Computed values

ordered Mg₂Sn₀.₇₅Ge₀.₂₅ (Pm3̄m)
functional: HSE06
remark: doubtful: it includes the strain energy of another functional's geometry
excess enthalpy over a mechanical mixture of Fm3̄m Mg₂Ge and Fm3̄m Mg₂Sn: 12.06 meV atom⁻¹